DFT results

[r2SCAN with HSE06 band edges] magnesium aluminate spinel, Mn interstitial (Mn(i)) (remark: a lower state may be missing; less sure for a partly filled d or f shell; an unsure finite-size correction; the host's gap may be too narrow): transition level above valence band (+4/+3) = 1.39 eV, transition level below conduction band (+4/+3) = 5.79 eV, transition level above valence band (+3/+2) = 2.28 eV, transition level below conduction band (+3/+2) = 4.90 eV
[harmonic transition-state theory on rev-vdW-DF2] C2H4* → 2 CH2* on Rh(100) (remark: this method missed its lab check on barriers): log10 of the forward rate constant in s⁻¹ (200 °C) = 1.0, log10 of the forward rate constant in s⁻¹ (300 °C) = 3.0, log10 of the forward rate constant in s⁻¹ (400 °C) = 4.4, log10 of the backward rate constant in s⁻¹ (300 °C, per site at unit coverages) = 2.8, log10 of the reaction probability per collision from the gas (300 °C) = -0.9
[HSE06 (relaxed in HSE06)] an interstitial O2 molecule in amorphous In-Ga oxide (In:Ga = 1:1) (remark: a learned potential made the glass; not checked against measurements; only 4 of 8 sites gave a value; it may sooner change its charge at most sites; a lower hop is often missed; one hop doesn't show how mobile it is; the sites that gave a value needn't be typical): standard deviation over sites beside voids of the lowest single-hop barrier (charge 0, O2 moves to another place) = 0.54 eV
[TASK] Ga dangling bond with three N back-bonds and added SH near the SiO2 interface on the polar faces of GaN, Ga-face GaN(0001)/SiO2, interface no. 1, 0.6 Å on the GaN side (remark: one site in one model; a metastable level in HSE06; a lower structure may be missing; the passivant also bonds to other atoms; a nearby site is lower; a lower state of another sort isn't counted; its depth differs with its charge; the same calculation in HSE06 missed its lab check): transition level above valence band of GaN (+2/+1) = 0.28 eV